First-principles data

Task: estimate the LAK on r2SCAN geometries result for a Zn atom (bonded to 3 O; to 4 O without the defect; 2.72 Å from the defect) at interstitial H (charge -1; as H on metal; nearest metals Zn at 1.8 Å, In at 1.9 Å, Zn at 2.7 Å, Ga at 2.7 Å and In at 2.8 Å) in InGaZnO4 (amorphous, low density, 5.24 g/cm³) (remark: such values missed their lab check; a learned potential made the glass; usually not the lowest form at this charge; includes a lasting rearrangement of the glass).
Answer: ⁶⁷Zn quadrupole coupling constant (C_Q) 53.2 MHz

Q: What does HSE06 ΔSCF on r2SCAN+rVV10 geometries give for a C atom (in a molecule with no bond to the surface; bonded to 2 H and 2 C; one of 2 alike) of intact adsorbed BuNH2 on amorphous SiO2 with 4.1 OH per nm² (coverage 0.69 per nm²) (remark: not checked against measurements; one small patch, and a learned potential made the glass; the surface is metastable, as it has a lower form)?
A: The core-level C 1s binding-energy shift (relative to C bonded to 2 H and 2 C in gaseous BuNH2, 1.52 and 1.52 Å from its heavy neighbours) is -0.71 eV.